Calculated properties

| formula | symmetry | case | functional | result |
|---|---|---|---|---|
| TaMo2ReS8 | Pmm2, #25 | -0.5% (010) biaxial strain | vdW-DF-C09 | D(E) averaged from about 0.4 eV below to about 0.4 eV above E_F 0.376 states/eV per atom |
| scandium niobate | P-4m2, #115 | 8 GPa | GGA-PBEsol | average volume per atom 10.0 A^3/atom |